DFT results

kinetic Monte Carlo on r2SCAN (VASP, hop ceiling: 3, lattice side: 72) gives O adsorbed on monolayer Mo on W(110) after exposure to 116 L of O₂ at 400 K an O coverage of 0.78 ML.

kinetic Monte Carlo on r2SCAN (VASP) predicts that O adsorbed on monolayer Pt on Ru(0001) after exposure to 3 L of O₂ at 250 K has an O coverage of 0.00 ML.

kinetic Monte Carlo on the mean of r2SCAN and BEEF-vdW gives oxygen adsorbed on Ir(111) after dosing 1 L O₂ at 450 K an O coverage of 0.09 ML.